DFT results

According to r2SCAN-D4/SMD//B3LYP-D4 with no outer waters, the aqueous conversion of [Ni(C2H6O7P2)(H2O)4] (octahedral, triplet, ligand bound by 2 phosphoryl O, protonated at alcohol O and phosphoryl O ×2) to [Ni(C2H6O7P2)(H2O)5] (octahedral, triplet, ligand bound by 1 phosphoryl O, protonated at alcohol O and phosphoryl O ×2) (balanced by liquid water; ligand, in any protonation state: 1-hydroxyethane-1,1-diphosphonate) (remark: not checked against measurements) has a standard Gibbs energy change (ΔG°, 25 °C) of 20.1 kJ/mol.

According to r2SCAN-D4/SMD//B3LYP-D4 with no outer waters, the aqueous conversion of [Co(NH3)(OH)(H2O)4]²⁺ (octahedral, singlet) to [Co(NH3)(OH)(H2O)4]²⁺ (octahedral, quintet) (remark: not checked against measurements) has a standard Gibbs energy change (ΔG°, 25 °C) of 22.8 kJ/mol.

According to ωB97M-V/SMD//B3LYP-D4 with 12 explicit outer waters and a learned potential's vibrations, the aqueous conversion of [Cu(C5H8NO2)(H2O)] (T-shaped, singlet, ligand bound by 1 amine N and 1 carboxyl O) to [Cu(C5H8NO2)(H2O)2] (T-shaped, singlet, ligand bound by 1 amine N) (balanced by liquid water; ligand, in any protonation state: L-prolinate) (remark: not checked against measurements; unsure by about 10 kJ/mol) has a standard Gibbs energy change (ΔG°, 25 °C) of 13.0 kJ/mol.

At the PBE0-D3(BJ)/SMD//B3LYP-D4 with no outer waters level, the aqueous conversion of [Ge(C3H2O4)2(H2O)2] (octahedral, singlet, ligand bound by 4 carboxyl O) to [Ge(C3H2O4)(C3H3O4)(OH)(H2O)2] (octahedral, singlet, ligand bound by 3 carboxyl O, protonated at carboxyl O) (balanced by liquid water; ligand, in any protonation state: malonate) (remark: not checked against measurements) shows a standard Gibbs energy change (ΔG°, 25 °C) of 5.6 kJ/mol.

At the LC-ωPBE-D3(BJ)/SMD//B3LYP-D4 with no outer waters level, the aqueous conversion of [MoO2(H3SiO4)2(H2O)2] (distorted octahedral, singlet, ligand bound by 2 O, protonated at O ×6) to [MoO2(H3SiO4)2(H2O)] (trigonal bipyramidal, singlet, ligand bound by 2 O, protonated at O ×6) (balanced by liquid water; ligand, in any protonation state: silicate) (remark: not checked against measurements) shows a standard Gibbs energy change (ΔG°, 25 °C) of -3.9 kJ/mol.

At the ωB97M-V/SMD//B3LYP-D4 with no outer waters level, the aqueous conversion of [La(C5H7O2)(H2O)7]²⁺ (tricapped trigonal prismatic, singlet, ligand bound by 2 carbonyl O) to [La(C5H7O2)(H2O)5]²⁺ (capped octahedral, singlet, ligand bound by 2 carbonyl O) (balanced by liquid water; ligand, in any protonation state: acetylacetonate) (remark: not checked against measurements) shows a standard Gibbs energy change (ΔG°, 25 °C) of 9.4 kJ/mol.

At the r2SCAN-D4/SMD//B3LYP-D4 with no outer waters level, the aqueous conversion of [Ge(HO2)(OH)5]²⁻ (octahedral, singlet, ligand bound by 1 O, protonated at O) to [GeO(HO2)(OH)3]²⁻ (trigonal bipyramidal, singlet, ligand bound by 1 O, protonated at O) (balanced by liquid water; ligand, in any protonation state: peroxide) (remark: not checked against measurements) shows a standard Gibbs energy change (ΔG°, 25 °C) of 18.5 kJ/mol.

According to ωB97M-V/SMD//B3LYP-D4 with no outer waters, the aqueous conversion of [TeO(C6H4O2)(OH)3]⁻ (octahedral, singlet, ligand bound by 2 phenolic O) to [TeO(C6H5O2)(OH)4]⁻ (octahedral, singlet, ligand bound by 1 phenolic O, protonated at phenolic O) (balanced by liquid water; ligand, in any protonation state: catecholate) (remark: not checked against measurements) has a standard Gibbs energy change (ΔG°, 25 °C) of 26.6 kJ/mol.

According to PBE0-D3(BJ)/SMD//B3LYP-D4 with no outer waters, the aqueous conversion of [MoO3Cl2(H2O)]²⁻ (distorted octahedral, singlet) to [MoO3Cl2]²⁻ (trigonal bipyramidal, singlet) (balanced with H2O(l)) (remark: not checked against measurements) has a standard Gibbs energy change (ΔG°, 25 °C) of -8.8 kJ/mol.

According to ωB97M-V/SMD//B3LYP-D4 with no outer waters, the aqueous conversion of [WO3(H2SiO4)]²⁻ (distorted trigonal bipyramidal, singlet, ligand bound by 2 O, protonated at O ×2) to [WO3(H3SiO4)(OH)]²⁻ (trigonal bipyramidal, singlet, ligand bound by 1 O, protonated at O ×3) (balanced by liquid water; ligand, in any protonation state: silicate) (remark: not checked against measurements) has a standard Gibbs energy change (ΔG°, 25 °C) of 3.5 kJ/mol.

According to ωB97M-V/SMD//B3LYP-D4 with no outer waters, the aqueous conversion of [CuI(H2O)4]⁺ (square pyramidal, doublet) to [CuI(H2O)3]⁺ (square planar, doublet) (balanced with H2O(l)) (remark: not checked against measurements) has a standard Gibbs energy change (ΔG°, 25 °C) of 16.2 kJ/mol.

According to r2SCAN-D4/SMD//B3LYP-D4 with no outer waters, the aqueous conversion of [Cu(C2H7NO)(H2O)4]²⁺ (octahedral, doublet, ligand bound by 1 alcohol OH and 1 amine N, protonated at coordinated alcohol O) to [Cu(C2H7NO)(H2O)4]²⁺ (square pyramidal, doublet, ligand bound by 1 amine N, protonated at alcohol O) (ligand, in any protonation state: ethanolamine) (remark: not checked against measurements) has a standard Gibbs energy change (ΔG°, 25 °C) of 25.3 kJ/mol.